Calculated properties

1. polar orthorhombic ZrO$_{2}$ (space group 29) with cation-site Ga at 6.25% and compensating O vacancies on 1.56% of the O sublattice, single-domain (001) epitaxial film at +3% in-plane biaxial strain, single Zr$_{30}$Ga$_{2}$O$_{63}$ SQS, 1 ∥ long axis, 3 ∥ polarization defined relative to the fluorite phase: DFT (PBEsol) (remark: not checked against measurements; the polar phase is strongly distorted) e33 -2.15 C m⁻², e31 -3.04 C m⁻², e32 -2.14 C m⁻², e15 -0.62 C m⁻², e24 0.68 C m⁻²
2. wurtzite-structure Al$_{0.83}$Sc$_{0.17}$N with 16.7% of its cation sites occupied by Gd, zero pressure, one Al$_{32}$Sc$_{8}$Gd$_{8}$N$_{48}$ SQS, single-domain state: HSE06 hybrid DFT (remark: not checked against measurements) e33 2.08 C m⁻², e31 -0.67 C m⁻², e15 -0.34 C m⁻², thin-film piezoelectric stress constant e31,f (clamped) -1.79 C m⁻²
3. polar orthorhombic ZrO$_{2}$ (space group 29) with cation-site Mg at 6.25% and compensating O vacancies on 3.12% of the O sublattice, single-domain (001) epitaxial film at +2% in-plane biaxial strain, single Zr$_{30}$Mg$_{2}$O$_{62}$ SQS, 1 ∥ long axis, 3 ∥ polarization defined relative to the fluorite phase: DFT (PBEsol) (remark: not checked against measurements) e33 -1.63 C m⁻², e31 -2.15 C m⁻², e32 -1.83 C m⁻², e15 -0.28 C m⁻², e24 0.67 C m⁻²
4. polar orthorhombic ZrO$_{2}$ (space group 29) with cation-site Ca at 3.12% and compensating O vacancies on 1.56% of the O sublattice, single-domain (001) epitaxial film at -2% in-plane biaxial strain, single Zr$_{31}$CaO$_{63}$ SQS, 1 ∥ long axis, 3 ∥ polarization defined relative to the fluorite phase: r2SCAN meta-GGA (remark: not checked against measurements; functionals disagree widely) e33 -0.62 C m⁻²
5. polar orthorhombic (Pca21) HfO2 with Gd on 6.25% of the cation sites and Nb on 6.25% of the cation sites, stress-free, one quasi-random Hf28Gd2Nb2O64 cell, single domain, axis 1 the long one and 3 along the polarization as counted from fluorite: r2SCAN+rVV10 (remark: not checked against measurements) e33 -1.51 C m⁻², e31 -1.76 C m⁻², e32 -1.55 C m⁻², e15 -0.25 C m⁻², e24 0.70 C m⁻²
6. wurtzite AlN:Si with 6.25% cation-site substitution and 2.08% of cation sites vacant for charge compensation, (0001) film, equibiaxial strain -1%, one SQS realization (Al$_{44}$Si$_{3}$N$_{48}$), single polarization domain: DFT (PBEsol) (remark: not checked against measurements) e33 1.41 C m⁻², e31 -0.67 C m⁻², e15 -0.42 C m⁻², thin-film piezoelectric stress constant e31,f (clamped) -1.07 C m⁻²
7. wurtzite AlN with Mg on 8.33% of the cation sites and Hf on 8.33% of the cation sites, (0001) film at 0% biaxial strain, one quasi-random Al40Mg4Hf4N48 cell, single domain: r2SCAN meta-GGA (remark: not checked against measurements) e33 1.85 C m⁻², e31 -0.64 C m⁻², e15 -0.29 C m⁻², thin-film piezoelectric stress constant e31,f (clamped) -1.33 C m⁻²
8. polar orthorhombic (Pca21) HfO2 with Ce on 6.25% of the cation sites, (001) film at 0% biaxial strain, one quasi-random Hf30Ce2O64 cell, single domain, axis 1 the long one and 3 along the polarization as counted from fluorite: DFT (PBEsol) (remark: not checked against measurements) e33 -1.41 C m⁻², e31 -1.50 C m⁻², e32 -1.41 C m⁻², e15 -0.19 C m⁻², e24 0.68 C m⁻²